Crystal & Symmetry & System & Method & Remark & Result \\
\hline
Ga$_{3}$Al$_{2}$PAs$_{4}$ & Cm, #8 & antimony on the arsenic site (Sb$_{\mathrm{As}}$) (next to 1 Al and 3 Ga), 1 in 12 & r²SCAN & - & theoretical widest gap in the density of states around E$_{F}$ 1.447 eV; theoretical HOMO-LUMO energy gap ΔE$_{HL}$ 1.447 eV \\
Sc$_{3}$NO$_{3}$ & P2$_{1}$/m, #11 & fluorine on the oxygen site (F$_{\mathrm{O}}$) (site 3 of 3), 1 in 12 & DFT-LDA & doubtful: it includes the strain energy of another functional's geometry & substitution energy 0.50 eV \\
SiGe$_{3}$S$_{4}$ & C2, #5 & - & SCAN & doubtful: it includes the strain energy of another functional's geometry & formation energy from the elements -0.32 eV per atom \\
TiRu4SiGe2 & Pmmm & - & MACE-MPA-0 (machine-learned potential) & - & mean atomic volume 13.6 A^3/atom \\